Computed values

We ran TASK on an O vacancy near the interface of monoclinic HfO2(001) on amorphous SiO2 (0.8 Å into the monoclinic HfO2 from interface 2) (remark: one site in one model; shallow levels aren't counted; a lower state of another sort isn't counted) and found that its stable charge state with the Fermi level at the VBM of monoclinic HfO₂ is 2 e and its stable charge with the Fermi level at the CBM of monoclinic HfO₂ is -1 e.

We ran DFT (r2SCAN) on heavily Ga-doped Si₃Ge (P-4m2) with 0.694% substitution on the Si sublattice (2.5×10²⁰ cm⁻³) (ordered alloy, periodic array of neutral dopants, site beside 2 Si and 2 Ge, at the undoped r2SCAN lattice, site symmetry mm2, no spin-orbit coupling) (remark: the same calculation in HSE06 missed its lab check; another form is close in energy, and other methods may prefer it) and found that its optical (conductivity) effective mass of holes is 0.323 mₑ and its unscreened plasma frequency is 1.04 eV.

We ran HSE06 on r2SCAN geometries on an In atom (neighbours O at 2.05, 2.22, 2.24, 2.38 and 2.42 Å; H at 1.80 Å; nearest metal Zn at 2.86 Å; 1.8 Å from the defect) at interstitial H (charge -1; as H on metal; nearest metals In at 1.8 Å, Ga at 2.4 Å, Ga at 2.9 Å, In at 2.9 Å and Zn at 3.0 Å) in In-Ga-Zn oxide (amorphous, 3:2:1 metal atomic ratio) (remark: such values missed their lab check, which had only other elements; a learned potential made the glass; usually not the lowest form at this charge) and found that its indium-115 quadrupolar coupling C_Q is -468 MHz and its quadrupolar asymmetry parameter η_Q is 0.42.

We ran DFT (r2SCAN) on B on the Ga site adjacent to Ca on the Ga site in gallium mononitride (charge 0, Cs symmetry, local vibrational mode: the 7th highest of 9, in a phonon gap) (remark: its lab check passed, but had no case like this) and found that its harm. freq. is 453 cm⁻¹ and its mode wavenumber in the harmonic approximation (defect B as B-10 rather than B-11) is 459 cm⁻¹.

When C diffusion along the (101̄1)[12̄10] symmetric tilt grain boundary in hcp Ru is calculated with RPBE (remark: the same calculation in r2SCAN missed its lab check), the diffusion activation energy along [12̄10], including any defect formation is 0.97 eV, the diffusion activation energy along [101̄2̄], including any defect formation is 1.74 eV, the activation energy in the easiest direction minus the bulk value is -0.42 eV and the segregation-corrected activation energy difference, Q_gb + E_seg − Q_bulk (easiest direction) is -0.81 eV.

When 2H-phase WSe₂ (P63/mmc) with 6.25% substitution of Br for Se (dopant density 2.0×10²¹ cm⁻³) (bulk layered crystal, periodic array of neutral dopants, at the undoped r2SCAN+rVV10 lattice, no spin-orbit coupling) is calculated with HSE06 on r2SCAN+rVV10 geometries (remark: this method missed its lab check), the computed energy gap change of the dopant-free host with an equal number of excess electrons in a homogeneous neutralizing background is -0.047 eV.

When an unsaturated bond on a Ge atom bonded to three other Ge atoms, close to the interface of GeO₂ on Ge(001) (1.5 Å into the Ge from interface 2, total charge 0, reaction: Ge• + NH3 → Ge-NH2 + H) is calculated with hybrid DFT (HSE06) (remark: one path at one site in one model; the bonds that change differ from those named; the released atom ends up bonded, not free; not checked against measurements), the ΔE_IS vs. DB⁰ + NH₃(g) is 0.13 eV and the apparent activation energy relative to the separated neutral dangling bond and gas-phase NH₃ is 1.50 eV.

When interstitial B in Ta4N5 [I4/m] (most stable site, B next to 3 N) is calculated with DFT (r2SCAN), the nearest B–N separation is 1.48 Å and the separation of the boron atom from the closest ideal B-neighboring nitrogen lattice site is 1.79 Å.

We ran DFT (r2SCAN) on Mg on Al's site next to interstitial H in α-Al2O3 [R-3c] (net spin 0 μB at charge 0 and 1 μB at charge -1, in a metastable form at charge 0) (remark: one charge is never the lowest (negative U)) and found that its mass-weighted structural difference ΔQ = (Σ m_i ΔR_i²)^½ between charge states 0 and -1 is 2.23 amu^½ Å and its peak atomic displacement for the 0/-1 charge-state pair is 1.02 Å.

When vanadium on the Si site adjacent to the F interstitial in 4H-carborundum [P6₃mc, hexagonal] (4H polytype, charge -1, spin 1/2, on the hexagonal site of Si, about Cs symmetry, nucleus: Si with 4 C at 1.89 to 1.91 Å, 3.11 Å from the atom with the most spin, mean of 2 alike) is calculated with hybrid DFT (HSE06) (remark: a mean over unlike nuclei or directions; the isotropic part lacks core polarization), the isotropic hyperfine interaction with the ²⁹Si nucleus is -7.19 MHz and the ²⁹Si anisotropic hyperfine parameter b (with A∥ = a + 2b) is -0.81 MHz.

We ran DD-r2SCAN on Pt on the Sn site in cassiterite (tin(IV) oxide) (in its lowest form at each charge) (remark: not checked against measurements) and found that its relaxation volume of the defect with charge +1, electron chemical potential at the VBM is -4.7 Å³ and its defect relaxation volume in charge state +1 at E_F = E_CBM is 3.9 Å³.

We ran r2SCAN ΔSCF on r2SCAN+rVV10 geometries on a C atom (in C4F5; bonded to 2 F and C; C-F 1.32 Å, C-C 1.33 Å) of reacted hexafluorobutadiene (split into C4F5 (on O) and F (on Hf)) on aminated (001) surface of monoclinic HfO₂ with 3.8 bridging NH₂ and 3.8 bridging OH groups per nm² (coverage 0.95 per nm²) (remark: not checked against measurements; the surface is metastable, as it has a lower form; other products may be lower; less sure, as electrons probably drifted into a level that the hole pulls down) and found that its C 1s binding energy shift relative to C bonded to 2 F and C in gas-phase C₄F₆ is -2.12 eV and its final-state contribution to the C 1s core-level shift relative to C bonded to 2 F and C in gas-phase C₄F₆ is -0.99 eV.

We ran DFT (PBEsol) on anatase TiO2 with 2 Zn for Ti and 4 Sb for Ti in 12 formula units (lowest arrangement found, stress-free, space group Cc, the ideal anatase cell's axes a ≤ b) (remark: the same calculation in PBEsol on the r2SCAN+rVV10 structure missed its lab check) and found that its optical dielectric constant along the a axis is 5.20, its ion-clamped dielectric constant along b is 5.22 and its ε_∞ (E ∥ c) is 5.12.

When the second intermediate in the aqueous cleavage of the Si-N bond of Si(NHSiH₃)F₂-NHSiH₃ (a cluster model of silicon nitride) by H₃PO₄ with H₃O⁺ (3 further explicit waters, etchant at 1 mol/L, its parts already together, associative path; at this point: adduct) is calculated with B3LYP-D4/C-PCM, the r(Si–N_leaving) is 1.963 Å, the internuclear separation R(Si–O) of the new bond is 1.695 Å and the entering group–reaction centre–leaving group bond angle is 84 degrees.

When the gas-phase reaction of RhCl(CO)₂ with HF giving the oxidative-addition product RhHClF(CO)₂ is calculated with ωB97M-V//ωB97X-D3(BJ) (remark: this method missed its lab check on transition metals' reaction enthalpies), the 298 K reaction enthalpy is 25.4 kJ mol⁻¹, the ΔG_rxn (100 °C, 1 bar) is 76.8 kJ mol⁻¹, the ΔG_rxn (200 °C, 1 bar) is 90.6 kJ mol⁻¹, the ΔG_rxn (300 °C, 1 bar) is 104.2 kJ mol⁻¹ and the ΔG_rxn (400 °C, 1 bar) is 117.8 kJ mol⁻¹.

When the reaction 2 Ni(EtCp)2(g) + SiH3Cl(g) → Ni2Si(s) + 4 cyclo[C(CHCH3)CHCHCHCH](g) + 3 H2(g) + HCl(g) is calculated with ωB97M-V with measured sublimation enthalpies and rev-vdW-DF2's formation energy of the solid (remark: this method missed its lab check), the enthalpy change of the reaction at 298 K is 2.10 eV.

We ran HSE06 ΔSCF on r2SCAN geometries on Si on the B site adjacent to a N vacancy in hexagonal boron nitride (at the measured lattice, charge -2, atom: N with 2 B at 1.42 Å and 1 Si at 1.96 Å, 2.0 Å from the defect) (remark: such values missed their lab check) and found that its E_B(N 1s) − E_B(N 1s, perfect crystal) is -3.14 eV.

We ran optB86b-vdW on r2SCAN geometries on solute Cd atoms in titanium disilicide [Fddd, orthorhombic] (rich limits set by the pure elements or spontaneous vacancies, ignoring other compounds) (remark: not checked against measurements) and found that its equilibrium activation energy for diffusion by the interstitial mechanism, relative to its most stable site (Ti-rich limit) is 3.75 eV and its equilibrium activation energy for diffusion by the interstitial mechanism, relative to its most stable site (Si-rich limit) is 2.93 eV.

We ran r2SCAN ΔSCF on r2SCAN+rVV10 geometries on an N atom (in N2, which has no bond to the surface; bonded to N; one of 2 alike) of reacted N2O (split into N2 (with no bond to the surface) and O (on Si)) on Si(100)-2×1 surface saturated with H–Si–Si–NH₂ dimers, all oriented the same way within a row (coverage 0.85 per nm²) (remark: not checked against measurements; other products may be lower; less sure, as electrons probably drifted into a level that the hole pulls down; a charge-transfer final state, so the main line may lie higher) and found that its N 1s core-level shift with respect to N bound to another N in gaseous N₂O is -3.03 eV and its screening contribution to the N 1s binding energy shift vs. N bonded to N in gaseous N₂O is -3.20 eV.

We ran TASK on r2SCAN+rVV10 geometries on a short-circuited CoSi₂(001)/Hf₀.₅Zr₀.₅O₂(001)/CoSi₂(001) capacitor with a ferroelectric Pca2_1 film and Si-terminated electrodes (8 cation planes thick, ordered alloy, fluorite-type CoSi2 strained to fit the film, abrupt single-domain model, polarization counted from cubic fluorite, with 1/2 O removed and 1/2 F added for each outermost cation at its top interface, polarized toward the top interface) (remark: not checked against measurements; the electrode is strained by up to 5.1%) and found that its change in electron barrier height at the top interface relative to the stoichiometric interface is 0.40 eV.

When gaseous Al(OH)2 (name: dihydroxoaluminium) is calculated with binary-encounter-Bethe (BEB) theory on G0W0 levels//ωB97X-D3(BJ) (remark: not checked against measurements), the electron-impact ionization rate constant (Maxwellian EEDF, T_e = 2 eV) is 2.7e-16 m³/s, the electron-impact ionization rate constant (Maxwellian EEDF, T_e = 3 eV) is 1.8e-15 m³/s, the electron-impact ionization rate constant (Maxwellian EEDF, T_e = 5 eV) is 1e-14 m³/s and the electron-impact ionization rate constant (Maxwellian EEDF, T_e = 10 eV) is 5e-14 m³/s.

We ran optB88-vdW//rev-vdW-DF2 on loss of CH₃CH(CH₂)CH₃ from adsorbed Al(CH₃CH(CH₂)CH₃)Br, giving AlBr* + CH₃CH(CH₂)CH₃* on Al-terminated D023-ZrAl₃(110) (remark: the same calculation in rev-vdW-DF2 missed its lab check) and found that its energy barrier for the surface reaction from the adsorbed initial state is 0.49 eV.

We ran BEEF-vdW on rev-vdW-DF2 geometries on an ordered monolayer of the alcohol C10H5F17O (R-OH → RO* + H*, R = 1H,1H,2H,2H-perfluorodecyl, H* on a surface anion) on bare TiO₂(110) in the rutile structure (2.61 molecules per nm², 1 per cell) (remark: this kind of calculation missed its lab check; sensitive to the slab's thickness; such changes were mostly too negative) and found that its work function shift ΔΦ on coating (vacuum-level step, excluding band bending) is -0.41 eV.

When the etch step (*Ge)3Ge(NH2) + HF(g) → (*Ge)2GeF(NH2) + *GeH (HF breaking the Ge-Ge back bond) on Ge(111) terminated with one H per outermost Ge atom (1.25 nm² cell) is calculated with HSE06-D3(BJ)//r2SCAN+rVV10 (remark: r2SCAN+rVV10 missed its lab check on barriers; a higher saddle may lie on the way; a lower path may exist), the E(TS) − E(adsorbed state) is 2.52 eV, the TS energy relative to separated reactants is 1.90 eV and the reverse activation barrier, E_a,rev is 1.30 eV.

We ran DFT (r2SCAN) on a Zn atom (bonded to 4 O; 3.53 Å from the defect) at two interstitial H from a split H2 (charge 0; as one H on metal and a hydroxyl; the metals nearest to either H are Zn at 1.6 Å, Zn at 2.4 Å, Zn at 2.4 Å, Zn at 2.5 Å and In at 2.6 Å) in amorphous ternary oxide containing indium and zinc in a mole ratio of 1 to 2 (remark: such values missed their lab check; a learned potential made the glass) and found that its zinc-67 quadrupolar coupling C_Q is -26.5 MHz and its quadrupolar asymmetry parameter η_Q is 0.86.

When an O vacancy near the interface of Al2O3 on As-terminated GaAs(001) (2.2 Å into the amorphous Al2O3 from interface 1, the upper As-terminated (001) face of GaAs against Al2O3, total charge +1, reaction: H in the O vacancy → the vacancy + H on a nearby anion) is calculated with DFT (r2SCAN) (remark: one path at one site in one model; not checked against measurements), the ΔE_rxn is 1.64 eV.

We ran LAK on r2SCAN geometries on an O atom (bonded to 1 Ga and 2 Zn at 1.85 to 1.93 Å) in amorphous ternary oxide containing gallium and zinc in a mole ratio of 1 to 2 (defect-free, quenched sample 7) (remark: such values missed their lab check; a learned potential made the glass) and found that its ¹⁷O quadrupolar coupling constant C_Q is 4.52 MHz.

When the aqueous cleavage of the Si-Cl bond of Si(SiH3)3-Cl (a cluster model of silicon after a halogen's etch) by HF2⁻ (2 further explicit waters, etchant at 1 mol/L, associative path) is calculated with r2SCAN-D4/SMD//B3LYP-D4 (remark: this method missed its lab check; the change with temperature is unreliable; rough, as its top isn't a saddle), the log10(k_Eyring/s⁻¹) per bond at 80 °C with 1 mol/L etchant is 8.5.

We ran ωB97X-D3(BJ) on gaseous PdMe2(PMe3)⁻ (doublet, anion of: dimethyl(trimethylphosphine)palladium) and found that its shortest center-to-ligand Pd-C distance is 2.128 Å, its largest Pd–C separation between centre and ligand is 2.164 Å, its Pd–P interatomic distance is 2.213 Å, its C–Pd–C interatomic angle is 93 degrees, its smallest angle between Pd–C and Pd–P bonds at the same Pd atom is 91 degrees and its widest C–Pd–P angle is 176 degrees.

When gaseous Rh(acac)(C4H6) (name: (acetylacetonato)(butadiene)rhodium) is calculated with G0W0@ωB97X-D3(BJ)//ωB97X-D3(BJ) (remark: not checked against measurements), the binding energy of occupied level 1, counted from the highest, with levels of like energy grouped is 7.6 eV, the binding energy of occupied level 2, counted from the highest, with levels of like energy grouped is 8.1 eV, the binding energy of occupied level 3, counted from the highest, with levels of like energy grouped is 8.2 eV, the binding energy of occupied level 4, counted from the highest, with levels of like energy grouped is 9.1 eV, the binding energy of occupied level 5, counted from the highest, with levels of like energy grouped is 9.2 eV and the binding energy of occupied level 6, counted from the highest, with levels of like energy grouped is 10.8 eV.

We ran binary-encounter-Bethe (BEB) theory on G0W0 levels//ωB97X-D3(BJ) on gaseous SnMe3(CH2Ph) (name: (benzyl)trimethyltin) (remark: not checked against measurements) and found that its σ_ion (total, electron impact, 70 eV) is 31.5 Å², its σ_ion (total, electron impact, 100 eV) is 30.1 Å², its σ_ion (total, electron impact, 200 eV) is 23.3 Å², its σ_ion (total, electron impact, 500 eV) is 13.4 Å² and its σ_ion (total, electron impact, 1000 eV) is 8.03 Å².

When the band of the Si-O stretch of OH bonded to Hf and Si (one mode per cell) at the reacting site before the step O-H* + O-HfI3* → (O)2HfI2* + HI (earlier: HfI4 binds at O-H and loses I as HI) on amorphous SiO₂ with 4.1 OH/nm² (1.5 nm² cell) is calculated with rev-vdW-DF2 (remark: one small patch, and a learned potential made the glass), the average length of the stretching bonds is 1.669 Å.